Simulation summary

At the rev-vdW-DF2 level, CCHCHCHCHC(a) → 2 CHCHC(a) over Ru(10-15) (remark: not checked against measurements) shows an energy change of the surface reaction, each species adsorbed on its own of -0.13 eV.